hydroxylated monoclinic ZrO2(-111), with 4.5 bridging OH per nm², surface Zr atom (bonded to 6 O, and to O of the adsorbate; 1.6 Å below the adsorbate-free surface's top heavy atom; one of 2 alike) beside intact adsorbed hexafluoroacetylacetone (enol), coverage 0.75 per nm² / HSE06 ΔSCF on r²SCAN+rVV10 geometries (remark: its lab check passed, but had no case like this; its calibration, in a metal, may not carry over; at best metastable, as a reacted form is lower; a bond of the surface opens; less sure for a transition metal in a compound) / Zr 3d5/2 binding energy (referenced to the vacuum level of the adsorbate-free surface, calibrated to one measured line) 185.93 eV
amorphous SiO<sub>2</sub> with 4.1 OH groups/nm², Zr atom (in C7H11NZr; bonded to N and 5 C, and to 2 O of the surface) of the adsorbed product of the step O-H* + O-Zr(C5H5)(NMe2)2* → (O)2Zr(C5H5)(NMe2)* + HNMe2 (earlier: ZrCp(NMe2)3 binds at O-H and loses NMe2 as HNMe2), coverage 0.69 per nm² / HSE06 ΔSCF on r²SCAN+rVV10 geometries (remark: its lab check passed, but had no case like this; one small patch, and a learned potential made the glass; the surface is metastable, as it has a lower form; its calibration, in a metal, may not carry over; the product may have lower forms; less sure for a transition metal in a compound) / Zr 3d5/2 binding energy (referenced to the vacuum level of the adsorbate-free surface, calibrated to one measured line) 187.51 eV
Si(100)-(2×1) with two H atoms per dimer, one at each end, Zr atom (in Cl3Zr; bonded to 3 Cl, and to Si of the surface) of the adsorbed product of the step Si-H* + ZrCl4 → Si-ZrCl3* + HCl, coverage 0.85 per nm² / r²SCAN ΔSCF on r²SCAN+rVV10 geometries (remark: its lab check passed, but had no case like this; its calibration, in a metal, may not carry over; the product may have lower forms; less sure, as electrons probably drifted into a level that the hole pulls down; less sure for a transition metal in a compound) / Zr 3d5/2 binding energy (referenced to the vacuum level of the adsorbate-free surface, calibrated to one measured line) 186.32 eV